Calculated properties

Within LDA on r²SCAN+rVV10 geometries, a free-standing (100) film of 6 cation layers cut from polar orthorhombic (Pca21) Hf0.5Zr0.5O2 (polar axis c, Hf and Zr in alternate planes, 1×2 cell, bare, doped with 2 Sm for Hf and 1 O vacancy per 51 Å² cell, dopants in the second cation layer at the face with the lower vacuum level before doping) (remark: the same calculation in r2SCAN+rVV10 missed its lab check; the doped film is only metastable with the dopants in the middle; includes a rearrangement of a face with the dopants in the middle) is found to have a segregation energy from the film's middle (negative if favorable) of -0.103 eV per Sm.